Computed values

| Crystal | Space group | Functional | Surface energy [J/m²] |
|---|---|---|---|
| triclinic Ag4F48Ta7V(001) | P1 | r2SCAN+D4 | 0.15 |
| monoclinic Ga3PdZr2(11-2) | Cm | r2SCAN meta-GGA | 1.52 |